* rhombohedral MoS2, +4.5% shear strain between [1-100] and [0001]: v2-sregTM calculated band gap E_g 0.98 eV
* Sn3Ru13 (Pm-3m): PBEsol+DMFT calculated band gap E_g 0.00 eV
* KHTeO3 (P-1): HSEsol calculated band gap E_g 4.47 eV
* MgMnBr6 (P312): GW (G0W0@r2SCAN) calculated band gap E_g 1.44 eV
* Mg2HgS2Te (P3m1), +0.5% uniaxial strain along [0001]: revTPSS calculated band gap E_g 0.00 eV
* InGaWO6 (P-31c), -0.5% uniaxial strain along [0001]: B3PW91 calculated band gap E_g 4.44 eV
* Ga3AlAg4S8 (C2): N12-SX calculated band gap E_g 2.51 eV
* NaHg2LaP2 (P-3m1): DFT-PBEsol calculated band gap E_g 0.00 eV
* Ti8P2Sb5As (Fmm2): PBEsol+DMFT calculated band gap E_g 0.00 eV
* SnInCu (F-43m), -1% uniaxial strain along [100]: MVS calculated band gap E_g 0.00 eV
* CdCaPH (P63mc), -1% biaxial strain in the (0001) plane: DFT-PBEsol calculated band gap E_g 0.97 eV
* SnPd3 (P63/mmc): revTPSS calculated band gap E_g 0.00 eV